DFT results

| Formula | Symmetry | Method | Volume [Å³/atom] |
|---|---|---|---|
| Sb3Te | #63 | r2SCAN+rVV10 | 30.6 |